compound	space group	method	remark	bulk modulus B_0 [GPa]	measured
Ga₂InScO₆	R3, rhombohedral	SevenNet-l3i5+D3(BJ) (machine-learned potential)	-	167	-
VNb₄N₅	R3̄m, rhombohedral	PET-OMat-S (machine-learned potential)	-	276	-
Al₂V₃N	P4₁32, cubic	PET-OMat-S (machine-learned potential)	-	186	-
Ru	Fm3̄m, cubic	GFN1-xTB (tight binding)	-	214	Ru (P63/mmc): bulk modulus = 320.8 GPa (300 K)
LiBr	P6₃/mmc, hexagonal	PBE+D3(BJ)	-	32	LiBr (NaCl structure, Fm-3m): bulk modulus = 24.27 GPa (Murnaghan fit to 45 kbar, piston displacement compression)
Sc₂CsP₂	I4/mmm, tetragonal	MACE-MPA-0 (machine-learned potential)	doubtful: it relaxed to a cell whose proportions differ from the given one's by over 8%	29	-
Pt	Fm3̄m, cubic	DFT-LDA	-	301	bulk modulus = 276.4 GPa (300 K)
Mo₂W₂TaC₅	P6̄m2, hexagonal	PET-OMat-S (machine-learned potential)	-	343	-
TaNb₂TiC₄	P2/m, monoclinic	DFT (PBEsol)	-	313	-
Ni₂Co₄Fe₃Si₃	P3̄m1, trigonal	MACE-MPA-0 (machine-learned potential)	-	214	-
wurtzite InAs	P6₃mc, hexagonal	DFT (PBE)	-	48	InAs (zincblende, F-43m): bulk modulus = 60 GPa
Sn₄Se₃S₅	Cm, monoclinic	PET-OMAD-S+D3(BJ) (machine-learned potential)	-	43	-